When H2 adsorbed on amorphous Si3N4 with 4.3 NH2 and 4.3 NH per nm², carrying the product of Ru(PhEt)(Et-chd) → Ru(PhEt)* + Et-chd (1.16 nm² cell) is calculated with r2SCAN+rVV10 (remark: includes a rearrangement of the surface; one patch of a glass that a learned potential made; the precursor's own reaction is doubtful; the reference surface relaxed to a lower form; the slab has a lower form), the adsorption-induced change in cell dipole moment, positive with the positive end outward is 0.12 e Å, the zero-point vibrational energy correction to E_ads is 0.05 eV and the harmonic ΔS of adsorption at 250 °C and 1 bar is -66 J/(mol K).
We ran r2SCAN+rVV10 on H2 adsorbed on a full inhibitor layer of ethanethiol (bound by EtSH → C2H5S* + ½ H2; 6.1 per nm²) on clean W(110) (1.48 nm² cell) and found that its adsorption-induced change in cell dipole moment, positive with the positive end outward is 0.00 e Å, its work function change ΔΦ on adsorption is 0.00 eV, its zero-point vibrational energy correction to E_ads is 0.02 eV and its harmonic ΔS of adsorption at 250 °C and 1 bar is -37 J/(mol K).
When dicobalt hexacarbonyl tert-butylacetylene adsorbed on clean Co(0001) (1.47 nm² cell) is calculated with r2SCAN+rVV10, the adsorption-induced change in cell dipole moment, positive with the positive end outward is 0.12 e Å, the work function change ΔΦ on adsorption is -0.14 eV, the zero-point vibrational energy correction to E_ads is -0.19 eV and the harmonic ΔS of adsorption at 250 °C and 1 bar is -259 J/(mol K).
We ran r2SCAN+rVV10 on H2 adsorbed on amorphous Al2O3 with 7.2 OH per nm², carrying the product of O-H* + Mo(PhEt)2 → O-Mo(PhEt)(PhEt·H)* (2.22 nm² cell) (remark: one patch of a glass that a learned potential made; the slab has a lower form) and found that its adsorption-induced change in cell dipole moment, positive with the positive end outward is 0.00 e Å, its zero-point vibrational energy correction to E_ads is 0.05 eV and its harmonic ΔS of adsorption at 250 °C and 1 bar is -66 J/(mol K).